First-principles data

## TaC [Fm-3m], free-standing [110] NW (diameter 0.79 nm), 14-atom Ta7C7 repeat unit
PBEsol on rescaled r2SCAN geometries results
remark: functionals differ widely on its moments
max. site magnetic moment: 0.15 Bohr magnetons
lowest signed atom-resolved magnetic moment (positive along the largest moment): -0.01 Bohr magnetons
net total of the atom-resolved magnetic moments (14-atom cell): 0.43 Bohr magnetons

## beta-Ga2O3 [C2/m], Si–Ca complex (SiGa–CaGa), charge +1, spin 1/2, on the Ga site with 4 O at a mean 1.84 Å and the Ga site with 6 O at a mean 2.00 Å, about C1 symmetry, nucleus: O with 2 Ga at 1.91 to 2.06 Å and 1 Ca at 2.32 Å, with the most spin
hybrid DFT (HSE06) results
smallest-magnitude principal value of the ¹⁷O hyperfine tensor: 72.7 MHz
¹⁷O principal hyperfine coupling constant (middle by magnitude): 75.8 MHz
largest-magnitude principal value of the ¹⁷O hyperfine tensor: -306 MHz
core-polarization contribution to the ¹⁷O isotropic hyperfine coupling constant: 107 MHz

## a-In-Zn-O (cation ratio In:Zn = 1:2), O atom (of those within 4 Å) whose 1s level changes most at an O vacancy (charge 0)
r2SCAN with a full core hole results
remark: such values missed their lab check; a learned potential made the glass; some sites may ionize in a larger cell; some sites aren't minima in HSE06; some sites include a lasting rearrangement of the glass
spread (1 s.d.) of the shift in the centre of gravity of the O K-edge absorption among 26 sites: 0.14 eV
O K-edge absorption centroid shift relative to the same atom without the defect, averaged over the 8 sites coordinated by 2 In and 2 Zn: -0.02 eV
O K-edge absorption centroid shift relative to the same atom without the defect, averaged over the 3 sites coordinated by 1 In and 2 Zn: 0.08 eV
O K-edge absorption centroid shift relative to the same atom without the defect, averaged over the 9 sites coordinated by 1 In and 3 Zn: 0.00 eV

## MoOI3 adsorbed on Mo/Si-terminated tetragonal MoSi2(110)
optB88-vdW//rev-vdW-DF2 results
remark: the same calculation in rev-vdW-DF2 missed its lab check on binding energies
ΔG of adsorption at 200 °C and a pressure of 10 Pa, harmonic adsorbate model: -3.80 eV
ΔG of adsorption at 300 °C and a pressure of 10 Pa, harmonic adsorbate model: -3.48 eV
ΔG of adsorption at 400 °C and a pressure of 10 Pa, harmonic adsorbate model: -3.16 eV

## zinc-blende InP [F-43m], As on In's site, charge +1, spin 1/2, about Td symmetry, nucleus: In with 4 P at 2.55 to 2.56 Å, 6.47 Å from the atom with the most spin, mean of 12 alike
PBEsol on HSE06 geometries results
remark: the isotropic part lacks core polarization
A_iso(¹¹⁵In): -2.01 MHz
anisotropic ¹¹⁵In hyperfine interaction constant b (A∥ = a + 2b): -0.13 MHz

## diffusion of the pair of substitutional Cl and a vacancy on Co sites along the coincidence interface of Si-terminated CoSi2(111) with Si-terminated 3C-SiC(111), matched at 9:13 surface cells, rotated by 13.9°, SiC strained by 1.5% and 1.5%
DFT-PBEsol results
remark: the same calculation in r2SCAN missed its lab check; an idealized interface
point-defect segregation energy from bulk CoSi2 (negative if exothermic): -2.29 eV

## zinc-blende SiGe [F-43m], substitutional Au impurity at the Si site (AuSi), ordered-alloy cell, N↑ − N↓ equivalent to 2 μB with defect charge +1 and 1 μB with defect charge 0
DD-r2SCAN results
remark: the spin is unsure; a lower electronic state was found; such values missed their lab check
emission FWHM at 0 K for electron capture in charge state +1: 0.08 eV

## ZnSe (space group F-43m) doped with 6.9×10²⁰ cm⁻³ Li occupying 3.12% of the Zn sublattice, non-SOC calculation, ordered array of neutral impurities, host at its undoped r2SCAN lattice constants
TASK on r2SCAN geometries results
remark: the same calculation in HSE06 missed its lab check
doping-induced increase in optical bandgap: 0.323 eV
hole optical effective mass: 0.721 m_e
ħω_p: 1.15 eV

## MgO, F–B complex (FO–BMg), charge +2, Cs symmetry, local vibrational mode: the 2nd highest of 4
DFT (r2SCAN) results
proportion of the vibrational mode's kinetic energy localised on the boron of the defect: 0.74
KE(O)/KE(mode) for O at 1.41 Å from defect B (higher ratio of 2 such atoms): 0.11
proportion of the vibrational mode's kinetic energy carried by an O neighbour 1.41 Å away from the B of the defect (lesser share of 2 such neighbours): 0.11
tilt of the defect B atom's oscillation direction away from ⟨110⟩: 1 degrees

## regular Si-Ge bond near the interface of SiO2 on Ge(001), 0.2 Å into the amorphous SiO2 from interface 2, total charge 0, reaction: Si-Ge + H2O → Si-OH + H-Ge
HSE06 + transition-state theory with a kT/h prefactor results
remark: one path at one site in one model; the bonds that change differ from those named; not checked against measurements
log10 of the ZPE-corrected forward rate constant in s⁻¹ at 125 °C: 1.2
log10 of the ZPE-corrected forward rate constant in s⁻¹ at 400 °C: 6.2
log10 k_r (s⁻¹, ZPE-corrected, T = 125 °C): 0.7
log10 k_r (s⁻¹, ZPE-corrected, T = 400 °C): 5.9

## alpha-quartz SiO2 [P3221], Zr–Hf complex (ZrSi–HfSi), charge -1, spin 1/2, about C1 symmetry, nucleus: Zr with 4 O at 1.97 to 2.00 Å, part of the defect and with the most spin
r2SCAN on HSE06 geometries results
remark: a lower, rearranged state exists
net unpaired spin inside the atomic Voronoi polyhedron: 0.440 electrons

## NbSi2 [P6222], free-standing [0001] NW (diameter 1.01 nm), wire stoichiometry Nb12Si24, 36 atoms in the 1D unit cell, temperature 300 K, axial current flow
DFT (r2SCAN) results
remark: not checked against measurements; partly reconstructed from the ideal cut; magnetic here, unlike the bulk, perhaps spuriously; functionals differ widely on its moments; its moments gain little, and may vanish with more k-points
ballistic conductance: 3.24 G₀
Sharvin conductance per unit cross section G_Sh/A: 0.314 ×10¹⁵ S/m²
ballistic conductance per unit area relative to bulk: 0.928
σ/σ_bulk (same constant τ): 0.356
majority-spin fraction of the ballistic conductance: 54 %

## surface reaction CH3N_ads → CH2N_ads + H_ads on RuAl(110), Al/Ru termination
harmonic transition-state theory on r2SCAN+rVV10//rev-vdW-DF2 results
remark: the same calculation in rev-vdW-DF2 missed its lab check on barriers; the slab's lower magnetic state isn't used
log10 k_f(200 °C) in s⁻¹: 10.5
log10 k_f(300 °C) in s⁻¹: 10.9
log10 k_f(400 °C) in s⁻¹: 11.1
log10 of the reverse rate coefficient in s⁻¹ per surface site at 300 °C, for unit coverages of the reacting species: 7.7

## MoPt2-type WPt2
DFT (r2SCAN) results
remark: not checked against measurements
(ρ₀λ)_a, constant mean free path: 5.08 ×10⁻¹⁶ Ω m²
resistivity–mean free path product for transport along b, constant-λ approximation: 11.1 ×10⁻¹⁶ Ω m²
resistivity–mean free path product for transport along c, constant-λ approximation: 19.2 ×10⁻¹⁶ Ω m²
orientation-averaged ρ₀λ figure of merit in the constant-mean-free-path approximation: 8.86 ×10⁻¹⁶ Ω m²

## HfZrO4 [Pc], substitutional Mn impurity at the Hf site (MnHf), ferroelectric orthorhombic phase with alternating (001) planes of Hf and Zr, q = -2, S = 5/2, near-C1 symmetry
PBEsol on HSE06 geometries results
total hafnium spin population: 0.03 electrons
total manganese spin population: 4.53 electrons
total oxygen spin population: 0.38 electrons
total zirconium spin population: 0.06 electrons

## product complex of the gas-phase ligand exchange Ta(N(CH3)2)5 + Al(CH3)3 → Ta(N(CH3)2)4(CH3) + Al(N(CH3)2)(CH3)2, spin singlet
ωB97X-D3(BJ) results
aluminum–nitrogen distance for the bond that the reaction forms: 1.93 Å
Mayer bond index of the Al-N bond that the reaction creates: 0.66